rev-vdW-DF2 gives WSbCl (#187) a ρ of 9.028 g/cc, a mean NN distance of 2.692 Å, a lattice parameter a of 3.141 Å, a lattice parameter c of 14.68 Å and a mean distance d_avg of the 3 nearest atoms from the Sb site of 2.822 Å.
r2SCAN predicts that TaNbC2 (Pmm2) has a ρ of 10.69 g/cc, a mean NN distance of 2.267 Å, a lattice parameter a of 2.864 Å, a cell parameter along the b axis of 3.053 Å, a lattice parameter c of 10.58 Å and a mean distance d_avg of the 6 nearest atoms from the C site of 2.272 Å.
PBEsol predicts that ZrWN2 (#164) has a ρ of 11.56 g/cc, a mean NN distance of 2.208 Å, a lattice parameter a of 2.922 Å, a lattice parameter c of 5.890 Å and a mean distance d_avg of the 6 nearest atoms from the W site of 2.176 Å.
PBEsol gives Ga3AlAs4 (#160) a ρ of 4.897 g/cc, a mean NN distance of 2.451 Å, a lattice parameter a of 4.006 Å, a lattice parameter c of 39.23 Å and a mean distance d_avg of the 4 nearest atoms from the As site of 2.453 Å.
r2SCAN gives TaNb3Si2C6 (#156) a ρ of 6.304 g/cc, a mean NN distance of 1.995 Å, a lattice parameter a of 3.278 Å, a lattice parameter c of 16.64 Å and a mean distance d_avg of the 4 nearest atoms from the Ta site of 2.076 Å.
r2SCAN predicts that AgIn (R-3m) has a ρ of 8.899 g/cc, a mean NN distance of 2.972 Å, a lattice parameter a of 3.216 Å, a lattice parameter c of 13.92 Å and a shortest Ag nearest-neighbor distance of 2.972 Å.
PBEsol gives MnS (#225) (under an applied pressure of 2 GPa) a ρ of 4.923 g/cc, a mean NN distance of 2.448 Å and a shortest Mn nearest-neighbor distance of 2.448 Å. In experiments on MnS (α, cubic, Fm-3m) at ambient pressure, the density is 4 g/cm³ (298 K).
LDA gives SnSi3 (P3m1) a ρ of 3.699 g/cc, a mean NN distance of 2.402 Å, a lattice parameter a of 3.986 Å, a lattice parameter c of 6.621 Å and a mean distance d_avg of the 4 nearest atoms from the Sn site of 2.522 Å.
PBEsol gives Tl3NbSe4 (#217) a ρ of 7.182 g/cc, a mean NN distance of 2.694 Å, a lattice parameter a of 7.789 Å and a mean distance d_avg of the 4 nearest atoms from the Nb site of 2.400 Å.
PBEsol gives shandite (Ni3Pb2S2) a ρ of 9.060 g/cc, a mean NN distance of 2.337 Å, a lattice parameter a of 5.554 Å, a lattice parameter c of 13.47 Å and a mean distance d_avg of the 2 nearest atoms from the Ni site of 2.164 Å. As measured, it has a density of 8.867 g/cm³ (β, shandite, X-ray) and a = 5.576, c = 13.658 Å (shandite (β), 298 K).
PBEsol predicts that B1 NaBr (biaxial ε∥ = -1.2%, (001) plane) has a ρ of 3.334 g/cc, a mean NN distance of 2.931 Å, a minimum first-shell distance around Na of 2.931 Å, a maximum first-shell bond length around sodium of 2.982 Å and a strain component in the direction normal to (001) of 0.506 %. In the lab, unstrained NaBr (rock salt, Fm-3m) shows a density of 3.205 g/cm³ (295 K, X-ray density).
r2SCAN predicts that cubic CsGeI3 (Pm-3m) (remark: doubtful: differences from other cells or methods may come from unequal k-meshes, smearings or other settings) has a ρ of 4.596 g/cc, a mean NN distance of 3.227 Å and a lattice parameter a of 5.961 Å. In experiments on CsGeI3 (Pm-3m), a = 6.05 Å (cubic perovskite, 573 K).
PBEsol predicts that GaIn6As5Sb2 (#160) has a ρ of 5.582 g/cc, a mean NN distance of 2.640 Å, a lattice parameter a of 4.354 Å, a lattice parameter c of 74.84 Å and a mean distance d_avg of the 4 nearest atoms from the In site of 2.681 Å.
PBE+D3(BJ) gives Ga4N3P (#156) (remark: doubtful: the cell may not be fully relaxed) a ρ of 4.092 g/cc and a lattice parameter c of 32.01 Å.
PBE predicts that Ag2GaAlS4 (Aem2) has a ρ of 4.109 g/cc, a mean NN distance of 2.325 Å, a lattice parameter a of 8.115 Å, a cell parameter along the b axis of 7.954 Å and a lattice parameter c of 11.04 Å.
PBEsol gives MnPt3Ni2 (#10) a ρ of 15.95 g/cc, a mean NN distance of 2.605 Å, a lattice parameter a of 7.640 Å, a cell parameter along the b axis of 2.720 Å, a lattice parameter c of 8.117 Å and a lattice angle β of the conventional cell of 110.8 degrees.